Simulation summary

1. Cr2GaN (space group P6_3/mmc), kelvin: 600: PBEsol+DMFT at 600 K with no U on the anions magnetic ions' share of the states at the poorer edge of the gap by DMFT, taken as 0 if there is no gap or a wide band sets it 0.0 %
2. CmHfTaO6 (space group P-1): r2SCAN volume 13 Å³ per atom
3. Li2TiGeO5 (space group P1): r2SCAN volume 10 Å³ per atom
4. Ra2PaTiO6 (space group Fm-3m): r2SCAN density 8.78 g/cm³, energy above competing phases -7 meV/atom, cohesive energy 6.50 eV/atom
5. MgHg2 (space group I4/mmm): r2SCAN density 10.84 g/cm³, energy above competing phases 19 meV/atom, cohesive energy 1.01 eV/atom, states at Fermi level 0.25 per eV per atom
6. filled skutterudite NdOs4Sb12: r2SCAN shear modulus 60 GPa, Young's modulus 151 GPa
7. ordered Mg0.5Hg0.5O (space group R-3m): HSE06 calculated least direct gap 3.76 eV, density 7.94 g/cm³, energy above competing phases 16 meV/atom
8. BaMgO2 (space group I-42d): HSEsol calculated least direct gap 5.03 eV, density 5.10 g/cm³, energy above competing phases 147 meV/atom